DFT results

Zn2SnGe2O8 (C2/m); rigid-ion Morse (force field) (remark: doubtful: the cell and its end members may not have kept one structure); ΔE_mix vs. C2/m Zn2Ge3O8 and C2/m Zn2Sn3O8: 34.75 meV per atom